Computed values

underdense amorphous InGaZnO₄ of density 5.53 g/cm³, O atom (neighbours Ga at 1.87 Å (which has 4 O), Ga at 1.91 Å (3 O), In at 2.12 Å (5 O); 3.0 Å from the defect) at an O vacancy (charge 0; the missing O was bonded to 1 In, 1 Ga and 1 Zn; nearest metals Ga at 1.5 Å, Zn at 1.7 Å, In at 2.1 Å, Ga at 2.8 Å and Ga at 3.3 Å)
functional: r2SCAN with half a core hole
remark: such values missed their lab check; a learned potential made the glass
shift of the onset of the O K-edge absorption (relative to the same atom without the defect): -0.47 eV
shift of the centroid of the O K-edge absorption (relative to the same atom without the defect): -0.10 eV